Calculated properties

Q: What does PBEsol give for MnPt8 (space group I4/mmm) (+6.75% shear strain between [100] and [001])?
A: The magnetic moment is 0.5 μB/atom.